Simulation summary

formula; space group; system; theory; result
trigonal Ga2CO; P3m1, No. 156; (11-20) face, thickness t = 10.0 Å; GGA-PBE; "mean NN distance 1.947 Å; distance between the top and bottom atomic planes of the slab 8.714 Å; minimum atomic pair distance r_min 1.904 Å"
tungsten silicide; -; (001) slab, around 12 angstroms thick, outermost silicon swapped out for arsenic; GGA-PBE; "mean NN distance 2.636 Å; distance between the outermost atomic planes 10.92 Å; substituent–host nearest-neighbor distance in the film 2.757 Å"
Pt4Pd; C2/m; (100) surface, 8.0 Å film; GGA-PBEsol; "mean NN distance 2.665 Å; distance between the top and bottom atomic planes of the slab 6.827 Å; minimum atomic pair distance r_min 2.656 Å"
chalcopyrite CGSe; I-42d, No. 122; (110) face, thickness t = 7.9 Å; GGA-PBEsol; "mean NN distance 2.361 Å; distance between the top and bottom atomic planes of the slab 6.671 Å; minimum atomic pair distance r_min 2.309 Å"
NiAs-type aluminium arsenide; -; (11-20) face, thickness t = 3.7 Å; GGA-PBEsol; "mean NN distance 2.584 Å; distance between the top and bottom atomic planes of the slab 2.709 Å; minimum atomic pair distance r_min 2.584 Å"
NaInTe2; I4/mcm; (101) surface, 10.8 Å film; GGA-PBEsol; "mean NN distance 2.891 Å; distance between the top and bottom atomic planes of the slab 9.093 Å; minimum atomic pair distance r_min 2.641 Å"
orthorhombic MoReS4; Pmmn, No. 59; freestanding sheet, 2L; PBE+D3(BJ); "mean NN distance 2.386 Å; distance between the outermost atomic planes 9.313 Å; mean interlayer d-spacing 6.026 Å"
baddeleyite (zirconium(IV) oxide); -; (010) face, thickness t = 10.4 Å; GGA-PBEsol; "mean NN distance 2.033 Å; distance between the top and bottom atomic planes of the slab 9.420 Å; minimum atomic pair distance r_min 1.917 Å"
orthorhombic HfTiN; Cmmm, No. 65; (010) face, thickness t = 3.8 Å; GGA-PBE; "mean NN distance 2.103 Å; distance between the top and bottom atomic planes of the slab 2.861 Å; minimum atomic pair distance r_min 2.077 Å"
GaSb; -; (110) film, about 9 Å thick, with As for the outermost Sb; DFT-LDA; "mean NN distance 2.500 Å; distance between the outermost atomic planes 6.498 Å; substituent–host nearest-neighbor distance in the film 2.445 Å"
trigonal In2GaAlN4; P3m1, No. 156; (11-20) face, thickness t = 5.1 Å; GGA-PBE; "mean NN distance 1.937 Å; distance between the top and bottom atomic planes of the slab 3.677 Å; minimum atomic pair distance r_min 1.812 Å"
hexagonal Ti2OS2; P-6m2, No. 187; (11-20) face, thickness t = 6.7 Å; GGA-PBEsol; "mean NN distance 2.148 Å; distance between the top and bottom atomic planes of the slab 5.448 Å; minimum atomic pair distance r_min 1.806 Å"
monoclinic Ga3Te2Se; C2/m, No. 12; freestanding sheet, 2L; PBE+D3(BJ); "mean NN distance 2.526 Å; distance between the outermost atomic planes 12.83 Å; mean interlayer d-spacing 7.324 Å"
orthorhombic SnGeO4; Cmmm, No. 65; (010) face, thickness t = 9.8 Å; GGA-PBEsol; "mean NN distance 1.935 Å; distance between the top and bottom atomic planes of the slab 9.032 Å; minimum atomic pair distance r_min 1.849 Å"
beta-trisilicon tetranitride; -; (0001) face, thickness t = 4.3 Å; DFT-LDA; "mean NN distance 1.662 Å; distance between the top and bottom atomic planes of the slab 3.580 Å; minimum atomic pair distance r_min 1.607 Å"
monoclinic zirconium titanate; P2/c, No. 13; (001) face, thickness t = 7.7 Å; GGA-PBE; "mean NN distance 1.933 Å; distance between the top and bottom atomic planes of the slab 6.193 Å; minimum atomic pair distance r_min 1.794 Å"
Mg3SSe2; P3m1; (11-20) surface, 6.2 Å film; GGA-PBE; "mean NN distance 2.469 Å; distance between the top and bottom atomic planes of the slab 4.512 Å; minimum atomic pair distance r_min 2.374 Å"
1T-tantalum disulphide; -; freestanding sheet, 2L; r²SCAN+D3(BJ); "mean NN distance 2.466 Å; distance between the outermost atomic planes 8.971 Å; mean interlayer d-spacing 5.934 Å"
monoclinic CoNiSi2; P2_1, No. 4; (001) face, thickness t = 13.3 Å; GGA-PBEsol; "mean NN distance 2.298 Å; distance between the top and bottom atomic planes of the slab 11.83 Å; minimum atomic pair distance r_min 2.263 Å"
Nb2CN; R-3m; (11-20) surface, 6.3 Å film; GGA-PBEsol; "mean NN distance 2.091 Å; distance between the top and bottom atomic planes of the slab 4.737 Å; minimum atomic pair distance r_min 2.042 Å"
scrutinyite-type tin(IV) oxide; -; (001) face, thickness t = 7.9 Å; GGA-PBEsol; "mean NN distance 2.017 Å; distance between the top and bottom atomic planes of the slab 7.088 Å; minimum atomic pair distance r_min 1.972 Å"
iron tetraboride; -; (010) slab, around 8 angstroms thick, outermost boron swapped out for gallium; GGA-PBEsol; "mean NN distance 1.828 Å; distance between the outermost atomic planes 8.021 Å; substituent–host nearest-neighbor distance in the film 2.072 Å"
monoclinic InGaSe2; Cm, No. 8; freestanding sheet, 2L; r²SCAN+D3(BJ); "mean NN distance 2.512 Å; distance between the outermost atomic planes 8.318 Å; mean interlayer d-spacing 5.109 Å"
cubic Al3Ag; Pm-3m, No. 221; (111) face, thickness t = 9.4 Å; GGA-PBE; "mean NN distance 2.857 Å; distance between the top and bottom atomic planes of the slab 7.410 Å; minimum atomic pair distance r_min 2.851 Å"
orthorhombic TiAlAs; Fdd2, No. 43; (010) face, thickness t = 8.9 Å; GGA-PBE; "mean NN distance 2.610 Å; distance between the top and bottom atomic planes of the slab 7.124 Å; minimum atomic pair distance r_min 2.557 Å"
InGaAlSb3; Imm2; (100) surface, 8.9 Å film; GGA-PBEsol; "mean NN distance 2.684 Å; distance between the top and bottom atomic planes of the slab 7.320 Å; minimum atomic pair distance r_min 2.629 Å"
orthorhombic Ta2NbN3; Imm2, No. 44; (010) face, thickness t = 13.5 Å; GGA-PBEsol; "mean NN distance 2.044 Å; distance between the top and bottom atomic planes of the slab 12.46 Å; minimum atomic pair distance r_min 1.970 Å"
ZrTa2C3; Pmmn; (010) surface, 6.8 Å film; GGA-PBE; "mean NN distance 2.197 Å; distance between the top and bottom atomic planes of the slab 4.713 Å; minimum atomic pair distance r_min 2.082 Å"
CdI2-type platinic oxide; -; freestanding sheet, layer count 1; PBE+D3(BJ); "mean NN distance 2.047 Å; distance between the outermost atomic planes 1.904 Å; cell parameter a 3.139 Å"
monoclinic KSb2; C2/m, No. 12; (010) face, thickness t = 8.4 Å; r²SCAN; "mean NN distance 3.050 Å; distance between the top and bottom atomic planes of the slab 6.769 Å; minimum atomic pair distance r_min 2.734 Å"
PtCu; C2/m; (100) surface, 14.6 Å film; r²SCAN; "mean NN distance 2.573 Å; distance between the top and bottom atomic planes of the slab 13.19 Å; minimum atomic pair distance r_min 2.521 Å"
rhombohedral diantimony tritelluride; R-3m, No. 166; freestanding sheet, 3L; PBE+D3(BJ); "mean NN distance 3.023 Å; distance between the outermost atomic planes 27.40 Å; mean interlayer d-spacing 10.02 Å"